compound	case	theory	remark	298 K reaction entropy at 1 bar [J/(mol K)]	zero-point vibrational energy contribution to the heat of reaction [kJ/mol]
the gas-phase reaction Mo(CO)5 + SiH3OH → MoH(OSiH3)(CO)5	second reactant: a molecular model of a lone silanol, in its smallest model; surface modeled: silica	ωB97X-D3(BJ)	-	-151.2	-4.9
TiF4 + (CH3)2NNH2 → Ti(CH3N(CH3)NH)F3 + HF (protonolysis, gas phase)	-	ωB97X-D3(BJ)	-	-16.0	-10.0
the gas-phase protolysis AlCl3 + (CH3)3CNH2 → Al((CH3)3CNH)Cl2 + HCl	-	ωB97X-D3(BJ)	-	-20.5	-11.6
gas-phase reaction CH3C(O)OH + Si(OCH3)(OSiH3)3 → CH3OH + Si(OSiH3)3(OC(O)(CH3))	second reactant: a molecular model of a methoxy group; surface modeled: silica	ωB97X-D3(BJ)	-	-33.0	0.0
the gas-phase reaction Si(CH3)3(NHSi(CH3)3) + SiCl(OSiH3)3 → SiCl(CH3)3 + Si(CH3)3(NHSi(OSiH3)3)	second reactant: a molecular model of a chloride; surface modeled: silica	ωB97X-D3(BJ)	-	-27.7	1.8
ligand redistribution Zn(CH3)2(g) + BH3(g) → ZnH(CH3)(g) + BH2CH3(g)	-	ωB97X-D3(BJ)	-	9.6	1.5
gas-phase reaction Mo(CO)5 + SiF(OH)(OSiH3)2 → MoH(OSiF(OSiH3)2)(CO)5	second reactant: a molecular model of a silanol beside a fluoride; surface modeled: silica	ωB97X-D3(BJ)	the product's new H bridges the metal and a ligand's carbon	-189.1	-3.0
homogeneous gas-phase silylation step HfCl4 + SiH2Cl2 → Hf(SiHCl2)Cl3 + HCl	-	ωB97X-D3(BJ)	-	1.3	-6.8
gas-phase ligand exchange AlCl3 + Al(N(CH3)2)3 → Al(N(CH3)2)Cl2 + Al(N(CH3)2)2Cl	-	ωB97X-D3(BJ)	-	20.6	2.1
ligand redistribution MoF6(g) + SiH(CH3)3(g) → MoHF5(g) + SiF(CH3)3(g)	-	ωB97X-D3(BJ)	-	23.4	2.2
gas-phase ligand exchange Pt(CH3)2(cod) + SiH2Cl2 → Pt(CH3)(cod)Cl + SiH2ClCH3	cod: 1,5-cyclooctadiene	ωB97X-D3(BJ)	-	10.5	1.1
gas-phase reaction HfCpCl3 + SiH3NHSiH3 → Hf(N(SiH3)2)Cl3 + CpH	second reactant: a molecular model of an imide bridge; surface modeled: silicon nitride	ωB97X-D3(BJ)	-	-11.2	-2.9
exchange reaction Si(CH3)3(N(CH3)2) (g) + Si2H6 (g) → SiH(CH3)2(N(CH3)2) (g) + CH3SiH2SiH3 (g)	-	ωB97X-D3(BJ)	-	22.8	2.4
homogeneous gas-phase silylation step MoO2Cl2 + SiH2Cl2 → MoO2(SiHCl2)Cl + HCl	-	ωB97X-D3(BJ)	a species has a lower, rearranged form	-9.6	-6.6
gas-phase reaction SiCl3(CH2CH2CH3) + Si(O)(OSiH3)3 → SiCl3(CH2CH2CH2) + Si(OH)(OSiH3)3	second reactant: a molecular model of a non-bridging oxygen, which is an Si-O radical; surface modeled: silica	ωB97X-D3(BJ)	-	10.0	-9.3
ligand redistribution CoCl2(g) + BH3(g) → CoHCl(g) + BH2Cl(g)	-	ωB97X-D3(BJ)	-	19.3	-2.0
NbF5 + (CH3)2NNH2 → Nb(CH3N(CH3)NH)F4 + HF (protonolysis, gas phase)	-	ωB97X-D3(BJ)	-	-22.5	-8.7
the gas-phase protolysis SiH2Cl2 + HI → SiH2ClI + HCl	-	ωB97X-D3(BJ)	-	5.8	1.5
gas-phase reaction SiCl3(CH2CH2CH3) + cyclo[CH2SiH2CH2SiH2] → SiCl2(CH2CH2CH3)(CH2SiH2CH2SiH2Cl)	second reactant: a molecular model of a carbosilane ring of two Si; surface modeled: a low-k organosilicate	ωB97X-D3(BJ)	-	-163.8	7.6
the gas-phase reaction Al(CH3CH(CH3)O)(CH3)2 + cyclo[OSiH2OSiH2OSiH2] → Al(OSiH2OSiH2OSiH2OCH(CH3)2)(CH3)2	second reactant: a molecular model of a siloxane ring of three Si; surface modeled: silica	ωB97X-D3(BJ)	the new group bends back onto the metal, which a surface may not allow; the bond is only partly broken in the product	-207.7	9.7
gas-phase ligand exchange Sn(N(CH3)2)4 + AlH3 → SnH(N(CH3)2)3 + AlH2(N(CH3)2)	-	ωB97X-D3(BJ)	-	33.0	6.3
oxidative addition reaction IrH(CO)3 + SiH2Cl2 → IrH2(SiHCl2)(CO)3 in the gas phase	-	ωB97X-D3(BJ)	-	-179.1	7.1
gas-phase reaction MoOF4 + SiCl(OSiH3)3 → Mo(OSi(OSiH3)3)ClF4	second reactant: a molecular model of a chloride; surface modeled: silica	ωB97X-D3(BJ)	-	-197.1	5.6
the gas-phase ligand exchange SiCl(CH3)3 + BH3 → SiH(CH3)3 + BH2Cl	-	ωB97X-D3(BJ)	-	15.2	3.6